* H/WSi₂(112) (tetragonal, Si termination, W precoverage 18.5 nm⁻²), supercell area of 1.24 nm²: rev-vdW-DF2 (remark: the layer is metastable) d(H_ads–W_surf), shortest 1.88 angstrom